First-principles data

AlGaMg4Rh2 (P-6m2) by r²SCAN -> interband imaginary permittivity ε″ at 3 eV 6.9, interband imaginary permittivity ε″ at 5 eV 5.4
MoRuSi (Pnma) by r²SCAN -> Bader partial charge averaged over Mo sites 0.76 e, Bader partial charge averaged over Ru sites -0.99 e, Bader partial charge averaged over Si sites 0.23 e
Ga2La3Ni3 (Cmcm) by r²SCAN -> product of resistivity and electron mean free path along the least favourable axis 37.1 ×10⁻¹⁶ Ω m², transport spin polarization 14 %
NbPt2 (I4/mmm) by r²SCAN (remark: metallic, and in good metals electrons carry most of the heat) -> bulk-to-shear modulus ratio 3.22, longitudinal acoustic velocity 4.68 km/s, shear sound velocity 2.19 km/s, Debye velocity 2.47 km/s, Debye temperature θD 290 K, κph,min 0.79 W/(m K)
Ge4Rh4Sr3 (I-43m) by r²SCAN -> interband imaginary permittivity ε″ at 0.5 eV 77, interband imaginary permittivity ε″ at 0.75 eV 42, interband imaginary permittivity ε″ at 1 eV 39, interband imaginary permittivity ε″ at 1.25 eV 21, interband imaginary permittivity ε″ at 1.5 eV 14, interband imaginary permittivity ε″ at 2 eV 12
CoFeMnS4 (P4122) by r²SCAN -> Fermi-level DOS projected onto Co 3d orbitals (per eV per Co atom) 0.48, Fermi-level DOS projected onto Mn 3d orbitals (per eV per Mn atom) 0.39, Fermi-level DOS projected onto Fe 3d orbitals (per eV per Fe atom) 1.88, Fermi-level DOS projected onto S 3p orbitals (per eV per S atom) 0.23
Al2AuPtSr (P4/nmm) by r²SCAN -> incompressibility 94 GPa
AuGeY2 (Amm2) by r²SCAN -> Fermi-level DOS projected onto Y 4d orbitals (per eV per Y atom) 0.42, Fermi-level DOS projected onto Au 5d orbitals (per eV per Au atom) 0.044, Fermi-level DOS projected onto Ge 4s orbitals (per eV per Ge atom) 0.006, Fermi-level DOS projected onto Ge 4p orbitals (per eV per Ge atom) 0.077
B7Co4V3 (Cmcm) by r²SCAN -> formation enthalpy -0.48 eV per atom
Ag3Y4 (I4/mmm) by r²SCAN -> average imaginary part of the interband relative permittivity (800–2500 nm) 24
As3PPd4Sr2 (P-4m2) by r²SCAN -> reflectance at a wavelength of 450 nm 30 %, reflectance at a wavelength of 550 nm 54 %, reflectance at a wavelength of 633 nm 63 %, reflectance at a wavelength of 650 nm 66 %
AgIn2Zn2 (P4/mbm) by r²SCAN -> reflectance at a wavelength of 450 nm 86 %, reflectance at a wavelength of 550 nm 84 %, reflectance at a wavelength of 633 nm 85 %, reflectance at a wavelength of 650 nm 86 %